According to DFT-r2SCAN, Sc2InC MAX phase has a N_C,p(E_F) of 0.004 per eV per atom of any kind.
At the G₀W₀@r2SCAN, before the exciton level, vacancy-ordered double perovskite Rb2SnCl6 shows a theoretical fundamental gap from G0W0 without electron–hole interaction of 5.52 eV.
According to r2SCAN+rVV10, GdBiSe3 (Pnma) has a theoretical minimum direct energy gap of 0.74 eV.
According to DFT-r2SCAN, RbOH·3H2O (Pm) has a crystal density of 2.38 g/cc, an energy above the lowest-energy combination of other phases of 17 meV/atom and an energy of cohesion of 3.53 eV/atom.
At the DFT-HSE06 level, Cs2CuHgCl6 (P4_2/mnm) shows a theoretical band gap of 2.33 eV.
According to DFT-r2SCAN, Hf2Fe3Si (P6_3/mmc) has a magnetization M of 0.74 Bohr magnetons per atom.
At the DFT-r2SCAN level, LiLaC4 (C2) shows a mean atomic volume of 16.8 Å3/atom.
According to DFT-r2SCAN, Be2SiO4 (I-4) has a formation energy from the elements of -2.90 eV/atom. In experiments on Be2SiO4 (trigonal, R-3), the formation enthalpy is -2146 kJ/mol, or -3.1774 eV/atom (298 K).
According to DFT-r2SCAN, Ag2AuIn4Sn2 (P-3m1) has a mean atomic volume of 24.4 Å3/atom.
At the PBE force theorem level, MnCo3N (Pm-3m) (transition: Curie) shows a θ_CW (magnetic force theorem) of 900 K, an energy width of the spin-wave dispersion within the force-theorem approach of 526 meV and a coefficient D of the long-wavelength magnon dispersion ħω ≈ Dq² from the force theorem of 464 meV Å².
At the r2SCAN+rVV10 level, LiAuO2 (C2/m) shows a bulk modulus B_0 of 88 GPa.
At the r2SCAN+rVV10 level, Cs2HgGe4 (Pmmn) shows a crystal density of 5.27 g/cc, an energy above the lowest-energy combination of other phases of 18 meV/atom and an energy of cohesion of 2.84 eV/atom.